Simulation summary

an O vacancy with added NH near the interface of amorphous HfO2 on amorphous SiO2, 0.3 Å into the amorphous HfO2 from interface 1 / DFT-r2SCAN (remark: one site in one model; a lower structure may be missing; not checked against measurements) / binding energy of NH at the defect relative to a free NH radical (positive if bound), same charge +2 before and after 1.98 eV / NH binding energy referenced to the free radical (EF at the valence band edge EV of amorphous HfO2, positive if favorable) 1.98 eV / binding energy with respect to the gas-phase NH radical (positive when bound) for a Fermi level in the middle of the amorphous HfO2 band gap 5.94 eV